Calculated properties

Formula & Symmetry & Case & Functional & Result \\
\hline
Al$_{4}$Ru$_{2}$Ti$_{3}$Sc$_{3}$ & I4/mmm & +4.5% shear strain between [100] and [001] & GGA-PBEsol & density of states within about 0.4 eV of the Fermi energy 0.773 states/eV per atom; E$_{strained}$ − E$_{unstrained}$ 8.483 meV/atom; σ$_{shear}$ 3.738 GPa \\
GaIn$_{2}$Y$_{6}$P$_{3}$ & C2/m & -0.5% biaxial strain in the (010) plane & HSE & density of states within about 0.4 eV of the Fermi energy 0.375 states/eV per atom; E$_{strained}$ − E$_{unstrained}$ 0.505 meV/atom; direction-averaged in-plane stress σ$_{ip}$ (positive for tension) -0.678 GPa \\
GaY & Cmcm & - & HSE12s & density of states within about 0.4 eV of the Fermi energy 0.601 states/eV per atom \\
Pt3Sn2Pb & R32 & - & N12 & density of states within about 0.4 eV of the Fermi energy 0.413 states/eV per atom \\
Co$_{4}$LuYb & I$\bar{4}$m2 & - & HSE & density of states within about 0.4 eV of the Fermi energy 0.306 states/eV per atom; spin polarization ratio near the Fermi energy -23.26 %; maximum local spin moment 1.812 μ_B \\
Al$_{6}$AgCuTi$_{4}$ & C2/m & - & r2SCAN+rVV10 & density of states within about 0.4 eV of the Fermi energy 0.481 states/eV per atom \\
Mo$_{6}$Ta$_{2}$TiZr & Amm2 & - & HISS & density of states within about 0.4 eV of the Fermi energy 0.665 states/eV per atom \\
W4Si3Ge5 & Imm2 & - & BEEF-vdW & density of states within about 0.4 eV of the Fermi energy 0.231 states/eV per atom \\
NbSSe & P3m1 & - & r2SCAN+D3(BJ) & density of states within about 0.4 eV of the Fermi energy 0.696 states/eV per atom \\
GeP2 & Pa-3 & - & SCAN & density of states within about 0.4 eV of the Fermi energy 0.238 states/eV per atom \\
Ni$_{6}$VTiSc$_{4}$ & C2/m & at 15 GPa & r²SCAN & density of states within about 0.4 eV of the Fermi energy 0.725 states/eV per atom \\
ZrLu$_{2}$P$_{3}$ & I4/mmm & - & r²SCAN & density of states within about 0.4 eV of the Fermi energy 0.250 states/eV per atom; highest Gamma-point phonon wavenumber of the calculated cell 324.6 1/cm \\
InAlZnY$_{3}$ & I4/mmm & - & r2SCAN+SOC & density of states within about 0.4 eV of the Fermi energy 0.519 states/eV per atom; mixing energy relative to Y$_{3}$ZnAl$_{2}$ and Y$_{3}$ZnIn$_{2}$ in the P4/mmm structure 10.56 meV/atom \\
Nb$_{6}$C$_{2}$ON$_{3}$ & Cm & - & HSE & density of states within about 0.4 eV of the Fermi energy 0.117 states/eV per atom \\
Bi$_{3}$Sc$_{6}$TeSe$_{2}$ & C2/m & - & r2SCAN+D3(BJ)-ATM+SOC & density of states within about 0.4 eV of the Fermi energy 0.522 states/eV per atom \\
RuGe & Pnma & on the lattice of NiGe & GGA-PBEsol & density of states within about 0.4 eV of the Fermi energy 0.788 states/eV per atom; highest Gamma-point phonon wavenumber of the calculated cell 329.5 1/cm \\
Al$_{5}$GaN$_{5}$P & P3m1 & +2% biaxial strain in the (0001) plane & r²SCAN & density of states within about 0.4 eV of the Fermi energy 0.038 states/eV per atom; direction-averaged in-plane stress σ$_{ip}$ (positive for tension) 5.936 GPa \\
Al$_{9}$NbTa$_{2}$ & Fmmm & - & MS2 & density of states within about 0.4 eV of the Fermi energy 0.176 states/eV per atom \\
CrHfAs2 & P-3m1 & -2% biaxial strain in the (0001) plane & HSE & density of states within about 0.4 eV of the Fermi energy 0.308 states/eV per atom; maximum local spin moment 3.351 μ_B; E$_{strained}$ − E$_{unstrained}$ 8.689 meV/atom; direction-averaged in-plane stress σ$_{ip}$ (positive for tension) -3.868 GPa \\
Rh3AgGa2 & P4/mmm & - & BEEF-vdW & density of states within about 0.4 eV of the Fermi energy 0.524 states/eV per atom \\
AgCuTi$_{4}$Zr$_{6}$ & I4/mmm & - & WC & density of states within about 0.4 eV of the Fermi energy 1.188 states/eV per atom \\
SnNbTa$_{2}$S$_{8}$ & Pmm2 & - & TM & density of states within about 0.4 eV of the Fermi energy 0.492 states/eV per atom \\
V$_{2}$CP$_{2}$ & C2/m & - & DFT-LDA & density of states within about 0.4 eV of the Fermi energy 0.424 states/eV per atom \\
ZrPt8 & I4/mmm & - & mBEEF & density of states within about 0.4 eV of the Fermi energy 0.822 states/eV per atom \\